compound; case; theory; remark; result
isolated system of one neutral sulfur atom and one neutral tellurium atom; lowest electronic state found, classical scattering by the repulsive part of the potential, by centre-of-mass energy; scalar-relativistic PBE0; "not checked against measurements; the basis may hold a barely bound electron too tightly"; cross section for momentum transfer at an energy of 3000 eV 0.644 Å²
isolated system of one neutral nickel atom and one neutral zinc atom; lowest electronic state found, classical scattering by the repulsive part of the potential, by centre-of-mass energy; scalar-relativistic LDA; not checked against measurements; "cross section for momentum transfer at an energy of 100 eV 3.45 Å²; cross section for momentum transfer at an energy of 300 eV 2.17 Å²; cross section for momentum transfer at an energy of 1000 eV 1.14 Å²; cross section for momentum transfer at an energy of 3000 eV 0.589 Å²"
isolated system of one neutral lithium atom and one neutral zirconium atom; lowest electronic state found, classical scattering by the repulsive part of the potential, by centre-of-mass energy; scalar-relativistic ωB97M-V; not checked against measurements; "cross section for momentum transfer at an energy of 100 eV 2.04 Å²; cross section for momentum transfer at an energy of 300 eV 1.03 Å²; cross section for momentum transfer at an energy of 1000 eV 0.434 Å²; cross section for momentum transfer at an energy of 3000 eV 0.160 Å²"
isolated system of one neutral carbon atom and one neutral gold atom; lowest electronic state found, classical scattering by the repulsive part of the potential, by centre-of-mass energy; scalar-relativistic LDA; not checked against measurements; "cross section for momentum transfer at an energy of 100 eV 2.66 Å²; cross section for momentum transfer at an energy of 300 eV 1.64 Å²; cross section for momentum transfer at an energy of 1000 eV 0.837 Å²; cross section for momentum transfer at an energy of 3000 eV 0.391 Å²"
an isolated pair of neutral Mn and Kr atoms; lowest electronic state found, classical scattering by the repulsive part of the potential, by centre-of-mass energy; scalar-relativistic PBE0; not checked against measurements; "cross section for momentum transfer at an energy of 100 eV 3.96 Å²; cross section for momentum transfer at an energy of 300 eV 2.42 Å²; cross section for momentum transfer at an energy of 1000 eV 1.28 Å²; cross section for momentum transfer at an energy of 3000 eV 0.637 Å²"
isolated system of one neutral potassium atom and one neutral molybdenum atom; lowest electronic state found, classical scattering by the repulsive part of the potential, by centre-of-mass energy; scalar-relativistic MP2; "not checked against measurements; less sure, as one determinant describes the pair poorly"; "cross section for momentum transfer at an energy of 100 eV 4.06 Å²; cross section for momentum transfer at an energy of 300 eV 2.46 Å²; cross section for momentum transfer at an energy of 1000 eV 1.29 Å²; cross section for momentum transfer at an energy of 3000 eV 0.623 Å²"
isolated system of one neutral nickel atom and one neutral technetium atom; lowest electronic state found, classical scattering by the repulsive part of the potential, by centre-of-mass energy; scalar-relativistic ωB97M-V; not checked against measurements; "cross section for momentum transfer at an energy of 100 eV 3.72 Å²; cross section for momentum transfer at an energy of 300 eV 2.40 Å²; cross section for momentum transfer at an energy of 1000 eV 1.37 Å²; cross section for momentum transfer at an energy of 3000 eV 0.745 Å²"
isolated system of one neutral carbon atom and one neutral phosphorus atom; lowest electronic state found, classical scattering by the repulsive part of the potential, by centre-of-mass energy; scalar-relativistic CCSD(T); not checked against measurements; "cross section for momentum transfer at an energy of 100 eV 1.92 Å²; cross section for momentum transfer at an energy of 300 eV 0.954 Å²; cross section for momentum transfer at an energy of 1000 eV 0.392 Å²; cross section for momentum transfer at an energy of 3000 eV 0.145 Å²"
isolated system of one neutral krypton atom and one neutral cesium atom; lowest electronic state found, classical scattering by the repulsive part of the potential, by centre-of-mass energy; scalar-relativistic r2SCAN; not checked against measurements; "cross section for momentum transfer at an energy of 100 eV 6.11 Å²; cross section for momentum transfer at an energy of 300 eV 3.57 Å²; cross section for momentum transfer at an energy of 1000 eV 1.87 Å²; cross section for momentum transfer at an energy of 3000 eV 0.978 Å²"
an isolated pair of neutral Cd and Tl atoms; lowest electronic state found, classical scattering by the repulsive part of the potential, by centre-of-mass energy; scalar-relativistic ωB97M-V; not checked against measurements; "cross section for momentum transfer at an energy of 100 eV 5.89 Å²; cross section for momentum transfer at an energy of 300 eV 3.86 Å²; cross section for momentum transfer at an energy of 1000 eV 2.21 Å²; cross section for momentum transfer at an energy of 3000 eV 1.24 Å²"
an isolated pair of neutral Ca and Bi atoms; lowest electronic state found, classical scattering by the repulsive part of the potential, by centre-of-mass energy; scalar-relativistic CCSD(T); "not checked against measurements; less sure, as one determinant describes the pair poorly"; "cross section for momentum transfer at an energy of 100 eV 5.24 Å²; cross section for momentum transfer at an energy of 300 eV 3.13 Å²; cross section for momentum transfer at an energy of 1000 eV 1.64 Å²; cross section for momentum transfer at an energy of 3000 eV 0.850 Å²"
isolated system of one neutral potassium atom and one neutral calcium atom; lowest electronic state found, classical scattering by the repulsive part of the potential, by centre-of-mass energy; scalar-relativistic CCSD(T); not checked against measurements; "cross section for momentum transfer at an energy of 100 eV 3.81 Å²; cross section for momentum transfer at an energy of 300 eV 2.06 Å²; cross section for momentum transfer at an energy of 1000 eV 0.953 Å²; cross section for momentum transfer at an energy of 3000 eV 0.417 Å²"
isolated system of one neutral silicon atom and one neutral ruthenium atom; lowest electronic state found, classical scattering by the repulsive part of the potential, by centre-of-mass energy; scalar-relativistic LDA; not checked against measurements; "cross section for momentum transfer at an energy of 100 eV 3.53 Å²; cross section for momentum transfer at an energy of 300 eV 2.22 Å²; cross section for momentum transfer at an energy of 1000 eV 1.11 Å²; cross section for momentum transfer at an energy of 3000 eV 0.537 Å²"
isolated system of one neutral carbon atom and one neutral tin atom; lowest electronic state found, classical scattering by the repulsive part of the potential, by centre-of-mass energy; scalar-relativistic MP2; not checked against measurements; "cross section for momentum transfer at an energy of 100 eV 2.70 Å²; cross section for momentum transfer at an energy of 300 eV 1.56 Å²; cross section for momentum transfer at an energy of 1000 eV 0.759 Å²; cross section for momentum transfer at an energy of 3000 eV 0.330 Å²"
isolated system of one neutral selenium atom and one neutral thallium atom; lowest electronic state found, classical scattering by the repulsive part of the potential, by centre-of-mass energy; scalar-relativistic MP2; not checked against measurements; "cross section for momentum transfer at an energy of 100 eV 5.05 Å²; cross section for momentum transfer at an energy of 300 eV 3.30 Å²; cross section for momentum transfer at an energy of 1000 eV 1.89 Å²; cross section for momentum transfer at an energy of 3000 eV 1.04 Å²"
isolated system of one neutral magnesium atom and one neutral aluminum atom; lowest electronic state found, classical scattering by the repulsive part of the potential, by centre-of-mass energy; scalar-relativistic r2SCAN; not checked against measurements; "cross section for momentum transfer at an energy of 100 eV 2.45 Å²; cross section for momentum transfer at an energy of 300 eV 1.36 Å²; cross section for momentum transfer at an energy of 1000 eV 0.569 Å²; cross section for momentum transfer at an energy of 3000 eV 0.225 Å²"
isolated system of one neutral oxygen atom and one neutral antimony atom; lowest electronic state found, classical scattering by the repulsive part of the potential, by centre-of-mass energy; scalar-relativistic LDA; not checked against measurements; "cross section for momentum transfer at an energy of 100 eV 3.08 Å²; cross section for momentum transfer at an energy of 300 eV 1.82 Å²; cross section for momentum transfer at an energy of 1000 eV 0.897 Å²; cross section for momentum transfer at an energy of 3000 eV 0.409 Å²"
isolated system of one neutral vanadium atom and one neutral bromine atom; lowest electronic state found, classical scattering by the repulsive part of the potential, by centre-of-mass energy; scalar-relativistic CCSD(T); "not checked against measurements; less sure, as one determinant describes the pair poorly"; "cross section for momentum transfer at an energy of 100 eV 3.96 Å²; cross section for momentum transfer at an energy of 300 eV 2.42 Å²; cross section for momentum transfer at an energy of 1000 eV 1.23 Å²"
isolated system of one neutral boron atom and one neutral gold atom; lowest electronic state found, classical scattering by the repulsive part of the potential, by centre-of-mass energy; scalar-relativistic LDA; not checked against measurements; "cross section for momentum transfer at an energy of 100 eV 2.57 Å²; cross section for momentum transfer at an energy of 300 eV 1.55 Å²; cross section for momentum transfer at an energy of 1000 eV 0.754 Å²; cross section for momentum transfer at an energy of 3000 eV 0.343 Å²"
an isolated pair of neutral C and I atoms; lowest electronic state found, classical scattering by the repulsive part of the potential, by centre-of-mass energy; scalar-relativistic LDA; not checked against measurements; "cross section for momentum transfer at an energy of 100 eV 3.03 Å²; cross section for momentum transfer at an energy of 300 eV 1.70 Å²; cross section for momentum transfer at an energy of 1000 eV 0.798 Å²; cross section for momentum transfer at an energy of 3000 eV 0.344 Å²"
isolated system of one neutral arsenic atom and one neutral rhenium atom; lowest electronic state found, classical scattering by the repulsive part of the potential, by centre-of-mass energy; scalar-relativistic CCSD(T); not checked against measurements; "cross section for momentum transfer at an energy of 100 eV 4.76 Å²; cross section for momentum transfer at an energy of 300 eV 3.04 Å²; cross section for momentum transfer at an energy of 1000 eV 1.71 Å²"
an isolated pair of neutral Mo and Ba atoms; lowest electronic state found, classical scattering by the repulsive part of the potential, by centre-of-mass energy; scalar-relativistic CCSD(T); "not checked against measurements; less sure, as one determinant describes the pair poorly"; "cross section for momentum transfer at an energy of 100 eV 5.53 Å²; cross section for momentum transfer at an energy of 300 eV 3.57 Å²; cross section for momentum transfer at an energy of 1000 eV 1.97 Å²; cross section for momentum transfer at an energy of 3000 eV 1.06 Å²"
isolated system of one neutral potassium atom and one neutral thallium atom; lowest electronic state found, classical scattering by the repulsive part of the potential, by centre-of-mass energy; scalar-relativistic r2SCAN; not checked against measurements; "cross section for momentum transfer at an energy of 100 eV 4.84 Å²; cross section for momentum transfer at an energy of 300 eV 2.92 Å²; cross section for momentum transfer at an energy of 1000 eV 1.57 Å²; cross section for momentum transfer at an energy of 3000 eV 0.814 Å²"
isolated system of one neutral beryllium atom and one neutral technetium atom; lowest electronic state found, classical scattering by the repulsive part of the potential, by centre-of-mass energy; scalar-relativistic CCSD(T); not checked against measurements; "cross section for momentum transfer at an energy of 100 eV 2.18 Å²; cross section for momentum transfer at an energy of 300 eV 1.20 Å²; cross section for momentum transfer at an energy of 1000 eV 0.534 Å²; cross section for momentum transfer at an energy of 3000 eV 0.220 Å²"
isolated system of one neutral potassium atom and one neutral lutetium atom; lowest electronic state found, classical scattering by the repulsive part of the potential, by centre-of-mass energy; scalar-relativistic MP2; not checked against measurements; "cross section for momentum transfer at an energy of 100 eV 4.26 Å²; cross section for momentum transfer at an energy of 300 eV 2.57 Å²; cross section for momentum transfer at an energy of 1000 eV 1.38 Å²"
isolated system of one neutral fluorine atom and one neutral lanthanum atom; lowest electronic state found, classical scattering by the repulsive part of the potential, by centre-of-mass energy; scalar-relativistic PBE0; "not checked against measurements; the basis may hold a barely bound electron too tightly"; cross section for momentum transfer at an energy of 3000 eV 0.464 Å²
isolated system of one neutral vanadium atom and one neutral rhodium atom; lowest electronic state found, classical scattering by the repulsive part of the potential, by centre-of-mass energy; scalar-relativistic LDA; not checked against measurements; "cross section for momentum transfer at an energy of 100 eV 3.58 Å²; cross section for momentum transfer at an energy of 300 eV 2.35 Å²; cross section for momentum transfer at an energy of 1000 eV 1.35 Å²; cross section for momentum transfer at an energy of 3000 eV 0.702 Å²"
isolated system of one neutral sodium atom and one neutral nickel atom; lowest electronic state found, classical scattering by the repulsive part of the potential, by centre-of-mass energy; scalar-relativistic CCSD(T); "not checked against measurements; less sure, as one determinant describes the pair poorly"; "cross section for momentum transfer at an energy of 100 eV 2.67 Å²; cross section for momentum transfer at an energy of 300 eV 1.55 Å²; cross section for momentum transfer at an energy of 1000 eV 0.729 Å²; cross section for momentum transfer at an energy of 3000 eV 0.337 Å²"
isolated system of one neutral oxygen atom and one neutral mercury atom; lowest electronic state found, classical scattering by the repulsive part of the potential, by centre-of-mass energy; scalar-relativistic LDA; not checked against measurements; "cross section for momentum transfer at an energy of 100 eV 3.08 Å²; cross section for momentum transfer at an energy of 300 eV 1.89 Å²; cross section for momentum transfer at an energy of 1000 eV 0.987 Å²; cross section for momentum transfer at an energy of 3000 eV 0.479 Å²"
isolated system of one neutral nickel atom and one neutral strontium atom; lowest electronic state found, classical scattering by the repulsive part of the potential, by centre-of-mass energy; scalar-relativistic CCSD(T); not checked against measurements; "cross section for momentum transfer at an energy of 100 eV 3.69 Å²; cross section for momentum transfer at an energy of 300 eV 2.36 Å²; cross section for momentum transfer at an energy of 1000 eV 1.35 Å²; cross section for momentum transfer at an energy of 3000 eV 0.704 Å²"
isolated system of one neutral beryllium atom and one neutral germanium atom; lowest electronic state found, classical scattering by the repulsive part of the potential, by centre-of-mass energy; scalar-relativistic PBE0; not checked against measurements; "cross section for momentum transfer at an energy of 100 eV 1.92 Å²; cross section for momentum transfer at an energy of 300 eV 1.00 Å²; cross section for momentum transfer at an energy of 1000 eV 0.423 Å²; cross section for momentum transfer at an energy of 3000 eV 0.164 Å²"
an isolated pair of neutral Ar and Se atoms; lowest electronic state found, classical scattering by the repulsive part of the potential, by centre-of-mass energy; scalar-relativistic r2SCAN; not checked against measurements; "cross section for momentum transfer at an energy of 100 eV 3.91 Å²; cross section for momentum transfer at an energy of 300 eV 2.30 Å²; cross section for momentum transfer at an energy of 1000 eV 1.11 Å²; cross section for momentum transfer at an energy of 3000 eV 0.539 Å²"